Computed values

spin-polarised G0W0 from r2SCAN gives NiCoMn2O6 (R3) (start: r²SCAN) a r²SCAN-based G₀W₀ offset of the lowest unoccupied d level above the conduction band edge of 0.00 eV. spin-polarised G0W0 from r2SCAN predicts that ZnNiMnO4 (Imma) (start: r²SCAN) has a r²SCAN-based G₀W₀ offset of the lowest unoccupied d level above the conduction band edge of 0.00 eV. spin-polarised G0W0 from r2SCAN predicts that FeCrF6 (R-3) (start: r²SCAN) has a r²SCAN-based G₀W₀ offset of the lowest unoccupied d level above the conduction band edge of 0.00 eV. spin-polarised G0W0 from r2SCAN predicts that CaCoTc2O6 (R3) (start: r²SCAN) has a r²SCAN-based G₀W₀ offset of the lowest unoccupied d level above the conduction band edge of 0.00 eV. spin-polarised G0W0 from r2SCAN predicts that Sr2MnO4 (I4/mmm) (start: r²SCAN) has a r²SCAN-based G₀W₀ offset of the lowest unoccupied d level above the conduction band edge of 0.00 eV. spin-polarised G0W0 from r2SCAN predicts that MgMnP2O6 (P312) (start: r²SCAN) has a r²SCAN-based G₀W₀ offset of the lowest unoccupied d level above the conduction band edge of 0.00 eV.